- monoclinic ZrO$_{2}$ in P2$_{1}$/c, Zr$_{i}$ center, charge +1, spin 1/2, about C1 symmetry, nucleus: Zr with 7 O at 2.06 to 2.33 Å and 1 Zr at 2.57 Å, 2.57 Å from the atom with the most spin: DD-PBE0 on HSE06 geometries (remark: hardly checked against measurements for such a metal; the orbital term is left out, and may be large; the isotropic part lacks core polarization) ⁹¹Zr dipolar hyperfine term T (A∥ = a$_{iso}$ + 2T) 2.39 MHz
- ordered Hf$_{0.5}$Zr$_{0.5}$O$_{2}$ in Pc, C$_{O}$-V$_{O}$, polar orthorhombic phase, Hf and Zr in alternate (001) planes, charge +3, spin 1/2, on the O site with 1 Hf and 2 Zr at a mean 2.11 Å and the O site with 2 Hf and 1 Zr at a mean 2.11 Å, about C1 symmetry, nucleus: Zr with 6 O at 2.04 to 2.28 Å and 1 C at 2.27 Å, 2.27 Å from the atom with the most spin: r2SCAN on HSE06 geometries (remark: the isotropic part lacks core polarization; in a test radical the isotropic part was over 25% off the all-electron value) ⁹¹Zr dipolar hyperfine term T (A∥ = a$_{iso}$ + 2T) -7.24 MHz